Computed values

compound, space group, case, method, surface energy per unit area [J/m^2]
CdTi2N, No. 194, (10-10) surface plane, r2SCAN, 1.8
half-Heusler BiPdGd, -, (310) surface plane, r2SCAN, 1.1
Lu3GdO6, No. 73, (110) surface plane, r2SCAN, 1.4
IrSc6Sb2, No. 189, (11-20) surface plane, r²SCAN+rVV10, 1.2
NbTa2Se2S4, No. 63, (001) surface plane, vdW-DF3-opt2, 0.2
AsN9, No. 14, (10-1) surface plane, r²SCAN+rVV10, 0.2
La5SbTe4, No. 139, (112) surface plane, r²SCAN+rVV10, 0.7
Gd3B2N4, No. 71, (100) surface plane, r2SCAN, 1.8